[ωB97M-V/SMD//B3LYP-D4] the aqueous cleavage of the Al-O bond of AlCl2(H2O)-OAl(OH)2(H2O) (a cluster model of Al2O3) by HF with H3O⁺, 3 further explicit waters, etchant at 1 mol/L, its parts already together, a path on which the metal first binds the new group (remark: this method missed its lab check; includes the metal's uptake of water; the metal may hold too few waters; forms with a further bridge, which can be much lower, were left out): ΔG of the reactant complex vs. separated reactants (25 °C) = -84.5 kJ/mol, Gibbs free energy of the first transition state (Al-F bond formation and H transfer) relative to the separated reactants at 25 °C = -52.0 kJ/mol, Gibbs free energy of the intermediate (bond intact, new non-water ligand on the metal) relative to the separated reactants at 25 °C = -114.2 kJ/mol, Gibbs free energy of TS2 (Al–O bond cleavage) relative to the separated reactants at 25 °C = -68.5 kJ/mol, Gibbs free energy of the product complex relative to the separated reactants at 25 °C = -79.1 kJ/mol
[HSE06 ΔSCF on r2SCAN+rVV10 geometries] (001)-oriented anatase TiO2 after surface hydroxylation (4.7 × 10¹⁴ terminal OH groups/cm²), C atom (bonded to H, 2 C and Hf; one of 5 alike) of intact adsorbed HfCp(NMe2)3, at a coverage of 0.78/nm² (remark: its lab check passed, but had no case like this; the real surface's full reconstruction is left out; at best metastable, as a reacted form is lower): C 1s core ionization energy (relative to the vacuum level of the surface with no adsorbate, calibrated using one experimental peak) = 290.34 eV
[rev-vdW-DF2//r2SCAN+rVV10] pristine GaN(10-10) after adsorption of 3.0 HBr/nm², A = 0.99 nm² per surface cell: vacuum level shift relative to the unmodified surface, referenced to the electrostatic potential deep in the slab = 0.88 eV
[DD-PBE0 on HSE06 geometries] theta-Al2O3 in No. 12, Si_Al-Si_Al pair, spin-1/2 complex with charge -1 and roughly Cs symmetry, on one Al site with 4 bonds to O averaging 1.77 Å and another with 6 averaging 1.93 Å (remark: this charge is never the stable one): total aluminum spin population = 0.34 electrons, total oxygen spin population = 0.37 electrons, total silicon spin population = 0.29 electrons
[PBEsol ΔSCF on r2SCAN geometries] cubic Sc2O3 in No. 206, V_O-Mg_Sc pair, charge +1, on the Sc site with 6 O at 2.08 to 2.16 Å, atom: Mg with 5 O at 2.00 to 2.11 Å, part of the defect (remark: such values missed their lab check, which had only other elements; the frozen core may make Mg's shifts 10 to 20% too large): Mg 2p core-level binding energy shift relative to substitutional Mg on the Sc site in charge state -1 = 0.41 eV
[harmonic transition-state theory on rev-vdW-DF2] SiFI2(ads) → SiI2(ads) + F(ads) on HfSi(210) (Si termination, b < c < a setting) (remark: this method missed its lab check on barriers): log10(k_f/s⁻¹) at 200 °C = 5.5, log10(k_f/s⁻¹) at 300 °C = 6.7, log10(k_f/s⁻¹) at 400 °C = 7.6, log10 of the reverse reaction rate per site in s⁻¹ at unit coverages and 300 °C = 4.8
[r²SCAN] GaAs in No. 216, periodically ordered alloy containing 1 Sn_Ga per 8 Ga lattice sites, electrically neutral F-43m cell of Ga7SnAs8, tensile test along [111], fully relaxed apart from the imposed strain: bond distance r_Ga–As (bond with the largest elongation, ε_tensile = 20%) = 3.228 Å
[r2SCAN-D4//ωB97X-D3(BJ)] the gas-phase protolysis RuCp2 + CH3SH → Ru(CH3S)Cp + CpH (remark: the same calculation in ωB97M-V missed its lab check on activation energies; the saddle lies below the separated products; part of the path wasn't followed, so the barrier may be higher): ΔH‡(298 K) relative to separated reactants on the singlet surface = 128.8 kJ/mol
[rev-vdW-DF2] reaction AlH(dmap)* → AlH* + dmap* on Al/Cu-terminated θ-CuAl2(101), dmap: 1-dimethylamino-2-propoxide (remark: this method missed its lab check; the surface itself rearranges; DFT didn't follow the whole path): E_a from the adsorbed reactant = 1.09 eV
[RPBE] Zn_5 on W(110)-(2×1)-O (0.5 ML, threefold hollow sites), most stable structure located, not reacted with the substrate (remark: the same calculation in r2SCAN+rVV10 missed its lab check; a larger cell may hold a lower, longer shape; the flat form isn't level): island binding energy per atom with respect to well-separated adatoms (> 0 if bound) = 0.15 eV, energy required to detach a single atom from the cluster onto the bare surface as an isolated adatom = 0.23 eV, energy per atom relative to the bulk metal = 0.22 eV, average energy per atom needed to remove all atoms of the cluster from the surface to vacuum as free atoms = 0.52 eV, energy required to break up into separate 3- and 2-atom clusters on the surface = 0.03 eV
[HSE] baddeleyite (ZrO2), Pb_Zr, charge -1, spin 1/2, about C1 symmetry, nucleus: Zr with 7 O at 2.00 to 2.28 Å, 3.95 Å from the atom with the most spin (remark: this charge is never the stable one; the isotropic part lacks core polarization): ⁹¹Zr dipolar hyperfine term T (A∥ = a_iso + 2T) = -1.08 MHz
[transition-state theory on r2SCAN+rVV10] a single Co adatom on Cu(100) with Ga in a quarter of its top layer (remark: not checked against measurements; the added element's arrangement is assumed): hopping rate per path in the easiest direction at 25 °C = 47 s⁻¹, hopping rate per path in the easiest direction at 100 °C = 7400 s⁻¹, hopping rate per path in the easiest direction at 250 °C = 2.3e+06 s⁻¹, hopping rate per path in the easiest direction at 400 °C = 5.7e+07 s⁻¹